Simulation summary

formula & case & theory & 2M_S at R = 0.5 Å & 2M_S at R = 0.6 Å & 2M_S at R = 0.7 Å & 2M_S at R = 0.8 Å & 2M_S at R = 0.9 Å & 2M_S at R = 1 Å \\
\hline
two-atom system of uncharged Ar and Br in free space & lowest electronic state found, unrestricted calculation & scalar-relativistic r²SCAN & 3 & 3 & 3 & 1 & 1 & 1 \\